Within a calculation of effective masses (r2SCAN on HSE06's structure, without spin-orbit coupling), Na₂AlGeO₃N (Pmn2₁, #31) is found to have a conduction-band density of states effective mass of 0.37 mₑ, a density of states effective mass of holes mdh of 5.36 mₑ, a ⟨mh*⟩ of 2.87 mₑ, a smallest splitting between the lowest and next conduction bands near the conduction band minimum of 2.84 eV, an effective electron mass mn* in the direction of lowest mass of 0.32 mₑ and an electron effective mass in the heaviest direction of 0.42 mₑ.

fluorite hafnium oxide was studied in DFT (r2SCAN), where its conduction-band density of states effective mass equals 1.88 mₑ, its density of states effective mass of holes mdh equals 2.80 mₑ, its smallest splitting between the lowest and next conduction bands near the conduction band minimum equals 1.55 eV, its effective electron mass mn* in the direction of lowest mass equals 0.91 mₑ, its electron effective mass in the heaviest direction equals 0.91 mₑ and its abs(Ec↑ − Ec↓) equals 0.00 eV.

MgZn₄InAlO₈ (Pm, #6) was studied in DFT (r2SCAN), where its conduction-band density of states effective mass equals 0.31 mₑ, its density of states effective mass of holes mdh equals 2.81 mₑ, its smallest splitting between the lowest and next conduction bands near the conduction band minimum equals 0.82 eV, its effective electron mass mn* in the direction of lowest mass equals 0.27 mₑ, its electron effective mass in the heaviest direction equals 0.49 mₑ and its abs(Ec↑ − Ec↓) equals 0.00 eV.

Within DFT (r2SCAN), lithium oxide (Fm3̄m, #225) is found to have a conduction-band density of states effective mass of 1.12 mₑ, a density of states effective mass of holes mdh of 7.17 mₑ, an effective electron mass mn* in the direction of lowest mass of 0.52 mₑ, an electron effective mass in the heaviest direction of 0.52 mₑ, an abs(Ec↑ − Ec↓) of 0.00 eV and a minimum VB1–VB2 splitting over states near the VBM of 0.00 eV.

Within a calculation of effective masses (r2SCAN on HSE06's structure, without spin-orbit coupling), lithium gallate (I4̄2d, #122) is found to have a conduction-band density of states effective mass of 0.41 mₑ, a density of states effective mass of holes mdh of 6.69 mₑ, a ⟨mh*⟩ of 2.32 mₑ, a smallest splitting between the lowest and next conduction bands near the conduction band minimum of 3.03 eV, an effective electron mass mn* in the direction of lowest mass of 0.39 mₑ and an electron effective mass in the heaviest direction of 0.43 mₑ.

Within a calculation of effective masses (r2SCAN on HSE06's structure, without spin-orbit coupling), Mg₂InPN₄ (Pmn2₁, #31) is found to have a conduction-band density of states effective mass of 0.31 mₑ, a density of states effective mass of holes mdh of 4.07 mₑ, a ⟨mh*⟩ of 2.00 mₑ, a smallest splitting between the lowest and next conduction bands near the conduction band minimum of 1.41 eV, an effective electron mass mn* in the direction of lowest mass of 0.23 mₑ and an electron effective mass in the heaviest direction of 0.37 mₑ.

cubic double perovskite Sr₂AlSbO₆ was studied in DFT (r2SCAN), where its conduction-band density of states effective mass equals 0.33 mₑ, its density of states effective mass of holes mdh equals 4.86 mₑ, its smallest splitting between the lowest and next conduction bands near the conduction band minimum equals 2.90 eV, its effective electron mass mn* in the direction of lowest mass equals 0.34 mₑ, its electron effective mass in the heaviest direction equals 0.34 mₑ and its abs(Ec↑ − Ec↓) equals 0.00 eV.

Within DFT (r2SCAN), NaCd₂InS₄ (I4̄2m, #121) is found to have a conduction-band density of states effective mass of 0.22 mₑ, a density of states effective mass of holes mdh of 1.05 mₑ, a smallest splitting between the lowest and next conduction bands near the conduction band minimum of 1.96 eV, an effective electron mass mn* in the direction of lowest mass of 0.22 mₑ, an electron effective mass in the heaviest direction of 0.23 mₑ and an abs(Ec↑ − Ec↓) of 0.00 eV.

BaCd2P2 (P-3m1) was studied in DFT (r2SCAN), where its conduction-band density of states effective mass equals 0.37 mₑ, its density of states effective mass of holes mdh equals 0.83 mₑ, its smallest splitting between the lowest and next conduction bands near the conduction band minimum equals 0.03 eV, its effective electron mass mn* in the direction of lowest mass equals 0.13 mₑ, its electron effective mass in the heaviest direction equals 3.97 mₑ and its abs(Ec↑ − Ec↓) equals 0.00 eV.

Within DFT (r2SCAN), BaAg₂GeS₄ (I222, #23) is found to have a conduction-band density of states effective mass of 0.31 mₑ, a density of states effective mass of holes mdh of 0.50 mₑ, a smallest splitting between the lowest and next conduction bands near the conduction band minimum of 1.49 eV, an effective electron mass mn* in the direction of lowest mass of 0.23 mₑ, an electron effective mass in the heaviest direction of 0.45 mₑ and an abs(Ec↑ − Ec↓) of 0.00 eV.

Sr₂MgH₄F₂ (I4/mmm, #139) was studied in DFT (r2SCAN), where its conduction-band density of states effective mass equals 1.44 mₑ, its density of states effective mass of holes mdh equals 0.92 mₑ, its smallest splitting between the lowest and next conduction bands near the conduction band minimum equals 1.32 eV, its effective electron mass mn* in the direction of lowest mass equals 0.34 mₑ, its abs(Ec↑ − Ec↓) equals 0.00 eV and its splitting between the lowest and next conduction bands at the conduction band minimum equals 1.35 eV.

Li₂AgPO₄ (Pmn2₁, #31) was studied in a calculation of effective masses (r2SCAN on HSE06's structure, without spin-orbit coupling), where its conduction-band density of states effective mass equals 0.51 mₑ, its density of states effective mass of holes mdh equals 4.69 mₑ, its ⟨mh*⟩ equals 1.98 mₑ, its smallest splitting between the lowest and next conduction bands near the conduction band minimum equals 2.06 eV, its effective electron mass mn* in the direction of lowest mass equals 0.43 mₑ and its electron effective mass in the heaviest direction equals 0.60 mₑ.

Within a calculation of effective masses (r2SCAN on HSE06's structure, without spin-orbit coupling), indium disilicate (C2/m, #12) is found to have a conduction-band density of states effective mass of 0.38 mₑ, a density of states effective mass of holes mdh of 15.29 mₑ, a ⟨mh*⟩ of 5.79 mₑ, a smallest splitting between the lowest and next conduction bands near the conduction band minimum of 3.42 eV, an effective electron mass mn* in the direction of lowest mass of 0.37 mₑ and an electron effective mass in the heaviest direction of 0.43 mₑ.

Zr₃GeO₈ (I4̄2m, #121) was studied in a calculation of effective masses (r2SCAN on HSE06's structure, without spin-orbit coupling), where its conduction-band density of states effective mass equals 2.72 mₑ, its density of states effective mass of holes mdh equals 4.14 mₑ, its ⟨mh*⟩ equals 2.62 mₑ, its smallest splitting between the lowest and next conduction bands near the conduction band minimum equals 0.00 eV, its effective electron mass mn* in the direction of lowest mass equals 1.13 mₑ and its electron effective mass in the heaviest direction equals 3.85 mₑ.